First-principles data

freestanding (101)-oriented tetragonal ZrO2 (P42/nmc) thin film with a thickness of 5 cation layers, orientation given for a 3.6 × 3.6 × 5.2 Å bulk cell, top and bottom each with 1 × (O exchanged for 2 F) per 45 Å²
functional: r²SCAN+rVV10
remark: not checked against measurements
mean QTAIM charge of the cations in cation plane 1 from the surface (top and bottom averaged): 2.69 e
mean QTAIM charge of the cations in cation plane 2 from the surface (top and bottom averaged): 2.69 e
mean QTAIM charge of the cations in cation plane 3 from the surface (top and bottom averaged): 2.69 e

freestanding (011)-oriented HfO2 thin film 8 cation layers thick, cut from the ferroelectric orthorhombic Pca2_1 phase, polar direction c, strained -3% along both in-plane directions, no surface passivation
functional: r²SCAN+rVV10
remark: not checked against measurements; it may have no barrier to the lower form; only metastable
cation Bader charge averaged over cation layer 1 (layer 1 at the positive polar face): 2.56 e
cation Bader charge averaged over cation layer 2 (layer 1 at the positive polar face): 2.62 e
cation Bader charge averaged over cation layer 3 (layer 1 at the positive polar face): 2.64 e
cation Bader charge averaged over cation layer 4 (layer 1 at the positive polar face): 2.66 e
cation Bader charge averaged over cation layer 5 (layer 1 at the positive polar face): 2.65 e
cation Bader charge averaged over cation layer 6 (layer 1 at the positive polar face): 2.65 e

slab model of the monoclinic Hf0.5Zr0.5O2 (010) surface (P21/c, free-standing, 6 cation layers), Hf/Zr alternating plane by plane, after adsorption of 4 H2O per side per 27 Å² cell
functional: r²SCAN+rVV10
remark: not checked against measurements; some molecules are loosely bound and turn easily; sensitive to the arrangement of H
mean Bader charge of the cations in cation layer 1 from the higher-vacuum-level face: 2.68 e
mean Bader charge of the cations in cation layer 2 from the higher-vacuum-level face: 2.66 e
mean Bader charge of the cations in cation layer 3 from the higher-vacuum-level face: 2.66 e
mean Bader charge of the cations in cation layer 4 from the higher-vacuum-level face: 2.66 e
mean Bader charge of the cations in cation layer 5 from the higher-vacuum-level face: 2.66 e
mean Bader charge of the cations in cation layer 6 from the higher-vacuum-level face: 2.69 e